Calculated properties

| compound | space group | system | functional | calculated band gap [eV] |
|---|---|---|---|---|
| InScSi₂O₇ | No. 74 | -3% biaxial strain in the (001) plane | DFT-HSE06 | 4.7 |